DFT results

With r²SCAN, we obtain for CaPdAgZn (R3m) an EFG V$_{zz}$ (Ca) of -2.43 ×10²¹ V/m², a η$_Q$(Ca) of 0.00, a size of the Ca NMR quadrupolar coupling C$_Q$ of 2.40 MHz, a maximum calcium nuclear quadrupole resonance (NQR) frequency of 0.514 MHz, an EFG V$_{zz}$ (Pd) of 7.03 ×10²¹ V/m² and a η$_Q$(Pd) of 0.00. Calculations on ZnPt$_3$O$_8$ (zinc platinum oxide) (R$\bar{3}$m, no. 166) with r2SCAN+rVV10 yield an orbital-resolved DOS at E$_F$ for Zn 3d (eV⁻¹ per Zn atom) of 0.091, an orbital-resolved DOS at E$_F$ for Pt 5d (eV⁻¹ per Pt atom) of 0.36 and an orbital-resolved DOS at E$_F$ for O 2p (eV⁻¹ per O atom) of 0.23. With r²SCAN, we obtain for SnN$_2$ (tin nitride) (Pa$\bar{3}$, no. 205) a conduction-band effective mass of 0.71 m0. With r²SCAN, we obtain for MgPdAuSn (F-43m) a stiffness coefficient c$_{11}$ of 116 GPa, a stiffness coefficient c$_{12}$ of 102 GPa and a stiffness coefficient c$_{44}$ of 46.4 GPa.